DFT results

Task: estimate the ωB97X-D3(BJ) result for the gas-phase oxidative addition MoBr4 + HI → MoHBr4I (remark: a species has a lower, rearranged form).
Answer: reaction entropy ΔS_r (298 K, 1 bar) -146.5 J/(mol K) and zero-point energy difference (products minus reactants) 10.2 kJ/mol

Task: estimate the r2SCAN+rVV10 result for a 6-atom Ti cluster on monolayer WS2 (lowest form found, unreacted with the surface) (remark: this method missed its lab check; the intact adatom is only metastable; rests on an intact structure that is metastable against reacting with the surface).
Answer: E_b/n relative to isolated adatoms (positive = attractive) 1.42 eV and single-atom removal energy, referenced to an isolated adatom on the surface 1.89 eV

Q: What does RPBE at r2SCAN's lattice give for the La_Zr–H_i pair in hafnium zirconate (HfZrO4) (Pc) (polar orthorhombic phase, Hf and Zr in alternate (001) planes, charge -2, C1 symmetry, local vibrational mode: the highest of 3)?
A: The harmonic vibrational frequency (96-site supercell, single k-point) is 1423 1/cm.

Q: What does optB88-vdW//rev-vdW-DF2 give for the reaction Ru(C6H6)(chd)(g) + 12 NH3(g) → Ru(s) + 12 HCN(g) + 19 H2(g) (chd: 1,3-cyclohexadiene) (remark: this method missed its lab check, putting depositions too far uphill)?
A: The E_elec(products) − E_elec(reactants) is 23.43 eV, the reaction free energy at 200 °C with each gas at 1 bar is 7.34 eV, the reaction free energy at 300 °C with each gas at 1 bar is 4.90 eV and the reaction free energy at 400 °C with each gas at 1 bar is 2.41 eV.

Q: What does rev-vdW-DF2//r2SCAN+rVV10 give for the reaction YCl3(THF)2* + 3 H* (on O) → Y vacancy holding 3 H + YCl3(THF)2(g) at a top Y atom (originally bonded to 5 O) on bare bixbyite Y2O3(111) (1.94 nm² cell) (remark: not checked against measurements; a state may be metastable)?
A: The desorption energy of the volatile etch product is 5.30 eV.

Q: What does rev-vdW-DF2 give for the elementary step HCHO(ad) → HCO(ad) + H(ad) on acac-modified Ir(111) (ligand density 3.1 nm⁻²) (1.61 nm² cell, acac: acetylacetonate) (remark: the layer has a lower arrangement that the search missed; the layer rearranges into a higher form than its reference, and a lower one may exist; the search may have missed a lower arrangement of the layer; the saddle is mainly another motion than the bond's breaking)?
A: The C-H bond length in the transition state (breaking bond) is 1.17 Å, the TS imaginary mode frequency with a frozen slab (absolute value) is 102 1/cm, the net atomic Bader charges summed over the adsorbate in the transition state is -0.53 e and the E_ZPE(TS) − E_ZPE(IS) is -0.07 eV.

Q: What does rev-vdW-DF2 give for an ordered monolayer of the amine C10H6F17N (R-NH2 → RNH2*, R = 1H,1H,2H,2H-perfluorodecyl) on bare tetragonal SrTiO3(001), SrO-ended (surface density 2.2 molecules per nm², 2 in each cell) (remark: this kind of calculation missed its lab check; such changes were mostly too negative)?
A: The work function change upon coating (vacuum level shift, no band bending) is -0.25 eV.

Task: estimate the rev-vdW-DF2 result for the reaction SiCl3CH3* → CH3* + SiCl3* on Mo/Si-terminated tetragonal MoSi2(110) (remark: not checked against measurements).
Answer: ΔE_r (each adsorbed species calculated separately) 0.50 eV

Task: estimate the r²SCAN result for a Ga atom (bonded to 4 O; 2.27 Å from the defect) at interstitial H (charge -1; as H on metal; nearest metals Ga at 1.5 Å, Ga at 2.3 Å, Ga at 2.9 Å, Ga at 3.3 Å and In at 3.4 Å) in amorphous In-Ga oxide (In:Ga = 1:5) (remark: such values missed their lab check; a learned potential made the glass; usually not the lowest form at this charge).
Answer: C_Q(⁷¹Ga) -19.7 MHz and quadrupolar asymmetry 0.67

Q: What does HSE06 give for the Ta_Hf–H_i pair in ferroelectric orthorhombic hafnium(IV) oxide (most stable configuration of each charge state) (remark: the supercell may bias an open shell's anisotropy; not checked against measurements)?
A: The algebraically smallest eigenvalue of P_ij, the elastic dipole tensor, in the -1 charge state with E_F at the valence-band edge (positive if the crystal expands) is -1.7 eV, the intermediate principal double-force moment of the defect (elastic dipole, positive = expansive), charge -1, Fermi level at the top of the valence band is 0.2 eV and the largest eigenvalue of the defect force-dipole tensor at charge -1, with the Fermi level at the valence band edge (positive when the defect expands the lattice) is 11.2 eV.

Task: estimate the TASK result for O vacancy near the amorphous HfO2/amorphous Al2O3 interface (distance from interface 1 into the amorphous Al2O3: 5.0 Å) (remark: one site in one model; a metastable level in HSE06; includes a wider rearrangement of the stack; a lower state of another sort isn't counted; an unsure charge correction; a lower structure may be missing; the same calculation in HSE06 missed its lab check).
Answer: (+2/+1) charge transition level above the VBM of amorphous HfO2 3.32 eV

Q: What does ωB97M-V/C-PCM//B3LYP-D4 give for hydrolytic cleavage of the indium–antimony bond of the InSb model compound InCl2(H2O)-SbH2 by H3O⁺ in aqueous acid (3 extra explicit H2O, [etchant] = 1 M, hydrolysis pathway) (remark: this method missed its lab check; the metal has fewer neighbors than in many solids, so may react far more easily than its film; the metal may hold too few waters; ωB97M-V's barriers on metals are below measured ones)?
A: The log10 k (Eyring, per bond, k in s⁻¹, 25 °C, 1 M etchant) is -7.3.

Task: estimate the r2SCAN molecular dynamics result for a recoiling O atom in InGaZnO4 (layered, Ga/Zn-ordered structure, axes b < a < c, bonded to 3 In and 1 Zn, 182-atom cell at 0 K, kicked about 3° off [100], 60° from pointing at a bonded neighbour, on a line that passes 0.9 Å from the In atom 3.9 Å ahead) (remark: this method missed its lab check in oxides; may depend on the k-points and the cell's size; from the kinematics of one head-on collision with a free atom).
Answer: threshold Xe ion energy for any lasting displacement damage 35.4 eV and minimum electron kinetic energy to reach the recoil threshold for any residual lattice damage 91.7 keV

Q: What does harmonic transition-state theory on r2SCAN+rVV10//rev-vdW-DF2 give for the conversion of adsorbed Hf(NH2)Cl to adsorbed Hf(HCl)(NH) on the Hf/N-terminated HfN(100) surface (remark: the same calculation in rev-vdW-DF2 missed its lab check on barriers)?
A: The base-10 logarithm of the forward reaction rate constant in s⁻¹ at 200 °C is -24.5, the base-10 logarithm of the forward reaction rate constant in s⁻¹ at 300 °C is -17.6, the base-10 logarithm of the forward reaction rate constant in s⁻¹ at 400 °C is -12.8 and the base-10 logarithm of the reverse reaction rate constant in s⁻¹ at 300 °C is 11.4.

Q: What does HISS give for an O vacancy with added NH near the interface of amorphous SiO2 on amorphous InGaZnO4 (model 2) (2.3 Å into the amorphous InGaZnO4 from interface 1) (remark: one site in one model; a metastable level in HSE06; the passivant doesn't stay bonded at the defect; the defect moves or rebonds away from this site; includes a wider rearrangement of the stack; an unsure charge correction; the same calculation in HSE06 missed its lab check)?
A: The (+4/+3) charge transition level above the VBM of amorphous InGaZnO4 is 1.49 eV.

Q: What does ωB97X-D3(BJ) give for the homogeneous gas-phase silylation step WOF4 + Si2Cl6 → WO(SiCl3)F3 + SiCl3F?
A: The reaction entropy ΔS_r (298 K, 1 bar) is 18.5 J/(mol K) and the zero-point energy difference (products minus reactants) is 0.4 kJ/mol.